Simulation summary

r2SCAN ΔSCF predicts that the complex formed by a substitutional lanthanum impurity at the zirconium site and a substitutional silicon impurity at the hafnium site in ordered Hf₀.₅Zr₀.₅O₂ (space group Pc) (polar orthorhombic phase, Hf and Zr in alternate (001) planes, charge -1, atom: Zr with 8 O at 2.01 to 2.38 Å, 3.5 Å from the defect) (remark: such values missed their lab check, which had only other elements) has a binding-energy shift of the Zr 3d photoemission peak from its position in the defect-free material of 0.03 eV, a Zr 3d initial-state CLS vs. defect-free bulk of 0.09 eV and a final-state relaxation contribution to the Zr 3d BE shift from the perfect-lattice value of -0.06 eV.